{"compound": "tetragonal VMo8", "space_group": "#139", "method": "DFT (LDA)", "V/N [Å^3/atom]": 14.8}
{"compound": "orthorhombic Ca2Rh", "space_group": "#62", "method": "DFT-HSE06", "V/N [Å^3/atom]": 25.5}
{"compound": "ecandrewsite (zinc metatitanate)", "method": "DFT-PBEsol", "V/N [Å^3/atom]": 10.3}
{"compound": "trigonal ordered MoReS1.5Te2.5", "space_group": "#156", "system": "under an applied pressure of 1.5 GPa", "method": "DFT-HSE06", "magnetic moment [Bohr magnetons per atom]": 0.11}
{"compound": "Gd2S3-type yttrium(III) oxide", "system": "+1.6% (001) biaxial strain", "method": "PET-MAD-S 1.6 (machine-learned potential)", "energy relative to the unstrained structure [meV/atom]": 5.655, "avg. in-plane stress (+ = tension) [GPa]": 4.267}
{"compound": "monoclinic CdSnSTe", "space_group": "#8", "system": "under an applied pressure of 4.5 GPa", "method": "DFT-PBEsol", "V/N [Å^3/atom]": 23.4}
{"compound": "tetragonal ZrIrAs", "space_group": "#129", "method": "OFR2", "V/N [Å^3/atom]": 19.8}
{"compound": "rhombohedral Na4CdAs2", "space_group": "#166", "system": "-1.2% (0001) biaxial strain", "method": "DFT-HSE06", "(0001) out-of-plane strain [%]": 0.383}